First-principles data

| compound | symmetry | system | method | result |
|---|---|---|---|---|
| tetragonal BeAg₂GeS₄ | I4̄2m | on the lattice of BeAg2SnS4 | MS2 | calculated VBM–CBM gap 0.9 eV |
| PbFBr | Cmcm | started as P21/m | r²SCAN+rVV10 | ρ_calc 6.401 g/cc; average nearest-neighbor distance ⟨dNN⟩ 2.582 angstrom; cell length a 6.064 angstrom; unit cell dimension b 11.73 angstrom; unit cell dimension c 4.464 angstrom; shortest Pb nearest-neighbor distance 2.356 angstrom |